DFT results

When the reaction O-H* + HfCp2Me2 → O-Hf(C5H5)2Me* + CH4 (HfCp2Me2 = bis(cyclopentadienyl)dimethylhafnium) on a-SiO2 (4.1 OH/nm²) (supercell area 1.45 nm², p_gas = 10 Pa) is calculated with transition-state theory on ωB97M-V//r2SCAN+rVV10 (remark: r2SCAN+rVV10 missed its lab check on sticking probabilities; a lower path may exist; one patch of a glass that a learned potential made; the slab has a lower form), the log10 of net reaction events per site per second at 150 °C, disregarding competing reactions is 4.1, the log10 of net reaction events per site per second at 250 °C, disregarding competing reactions is 3.9, the log10 of net reaction events per site per second at 350 °C, disregarding competing reactions is 3.3 and the log10 of net reaction events per site per second at 450 °C, disregarding competing reactions is 2.7.
We ran transition-state theory on optB88-vdW//r2SCAN+rVV10 on the reaction butanal → C4H8O* (in which the surface's Si-N bond parts) on a-Si3N4 with 4.3 NH2/nm² and 4.3 NH/nm² (supercell area 1.16 nm², p_gas = 10 Pa) (remark: r2SCAN+rVV10 missed its lab check on sticking probabilities; its edge-sharing tetrahedra may be unusually reactive; one patch of a glass that a learned potential made; the product can fall back, so it assumes a further step that takes 1 s; the slab has a lower form) and found that its log10 of net reaction events per site per second at 150 °C, disregarding competing reactions is -3.9, its log10 of net reaction events per site per second at 250 °C, disregarding competing reactions is -3.5, its log10 of net reaction events per site per second at 350 °C, disregarding competing reactions is -3.5 and its log10 of net reaction events per site per second at 450 °C, disregarding competing reactions is -4.8.
We ran transition-state theory on rev-vdW-DF2//r2SCAN+rVV10 on the reaction O-H* + Hf(MeCp)2Me(OMe) → O-Hf(MeCp)2Me* + MeOH (Hf(MeCp)2Me(OMe) = methoxo(methyl)bis(methylcyclopentadienyl)hafnium) on amorphous HfO2 with 6.7 OH per nm² (1.19 nm² cell, gas at 10 Pa) (remark: this method missed its lab check on sticking probabilities; a lower path may exist; one patch of a glass that a learned potential made) and found that its log10 of net reaction events per site per second at 150 °C, disregarding competing reactions is 0.2, its log10 of net reaction events per site per second at 250 °C, disregarding competing reactions is -0.4, its log10 of net reaction events per site per second at 350 °C, disregarding competing reactions is -0.9 and its log10 of net reaction events per site per second at 450 °C, disregarding competing reactions is -1.3.
We ran transition-state theory on HSE06-D3(BJ)//r2SCAN+rVV10 on the reaction SiMe3(OMe) → SiMe3* + OMe* (SiMe3(OMe) = methoxytrimethylsilane) on a-Al2O3 (7.2 OH/nm²) (supercell area 1.11 nm², p_gas = 10 Pa) (remark: r2SCAN+rVV10 missed its lab check on sticking probabilities; one patch of a glass that a learned potential made; the product can fall back, so it assumes a further step that takes 1 s; the product is barely a minimum; the slab has a lower form; with estimated vibrations) and found that its log10 of net reaction events per site per second at 150 °C, disregarding competing reactions is -14.8, its log10 of net reaction events per site per second at 250 °C, disregarding competing reactions is -14.9, its log10 of net reaction events per site per second at 350 °C, disregarding competing reactions is -15.0 and its log10 of net reaction events per site per second at 450 °C, disregarding competing reactions is -15.0.
We ran transition-state theory on optB88-vdW//r2SCAN+rVV10 on the reaction [C5H14NSi]* + RuCpEt(CO)2 → Et* + [C5H14NSi]Ru(C5H5)(CO)2* (RuCpEt(CO)2 = dicarbonyl(cyclopentadienyl)(ethyl)ruthenium) at a full inhibitor layer of (dimethylamino)trimethylsilane (bound by SiMe3(NMe2) → SiC5H14N* + ½ H2; 1.9 per nm²) on clean Ru(0001) (supercell area 1.57 nm², p_gas = 10 Pa) (remark: not checked against measurements; from a constrained structure, not a true saddle; the final products' energy is unknown; with estimated vibrations) and found that its log10 of net reaction events per site per second at 150 °C, disregarding competing reactions is -31.9, its log10 of net reaction events per site per second at 250 °C, disregarding competing reactions is -26.4 and its log10 of net reaction events per site per second at 350 °C, disregarding competing reactions is -22.6.
When the reaction HfCp(NMe2)3 → C11H22HfN3* + H* (by C-H scission; HfCp(NMe2)3 = (cyclopentadienyl)tris(dimethylamido)hafnium) at a full inhibitor layer of butyl(dimethylamino)dimethylsilane (bound by SiMe2(nBu)(NMe2) → SiC8H20N* + ½ H2; 2.0 per nm²) on clean W(110) (supercell area 1.48 nm², p_gas = 10 Pa) is calculated with transition-state theory on optB88-vdW//r2SCAN+rVV10 (remark: not checked against measurements; a product has no bond to the surface, and might desorb; assumes that the H is carried off; with estimated vibrations), the log10 of net reaction events per site per second at 150 °C, disregarding competing reactions is -12.1, the log10 of net reaction events per site per second at 250 °C, disregarding competing reactions is -11.1 and the log10 of net reaction events per site per second at 350 °C, disregarding competing reactions is -10.5.
We ran transition-state theory on optB88-vdW//r2SCAN+rVV10 on the reaction [C6H6N]* + RuCp2 → C5H5* + [C6H6N]Ru(C5H5) (RuCp2 = bis(cyclopentadienyl)ruthenium) at a full inhibitor layer of aniline (bound by aniline → C6H6N* + ½ H2; 4.5 per nm²), less one molecule per cell, on bare TiN(100) (1.78 nm² cell, gas at 10 Pa) (remark: not checked against measurements; from a constrained structure, not a true saddle; the final products' energy is unknown; with estimated vibrations) and found that its log10 of net reaction events per site per second at 150 °C, disregarding competing reactions is -46.4, its log10 of net reaction events per site per second at 250 °C, disregarding competing reactions is -35.1 and its log10 of net reaction events per site per second at 350 °C, disregarding competing reactions is -28.3.
We ran transition-state theory on r2SCAN+rVV10 on the reaction Co(CO)3(NO) → O* + C3CoNO3* on clean Cu(111) (supercell area 0.88 nm², p_gas = 10 Pa) (remark: this method missed its lab check on sticking probabilities; the product can fall back, so it assumes a further step that takes 1 s; with estimated vibrations) and found that its log10 of net reaction events per site per second at 150 °C, disregarding competing reactions is 4.1, its log10 of net reaction events per site per second at 250 °C, disregarding competing reactions is 3.5, its log10 of net reaction events per site per second at 350 °C, disregarding competing reactions is 2.8 and its log10 of net reaction events per site per second at 450 °C, disregarding competing reactions is 1.2.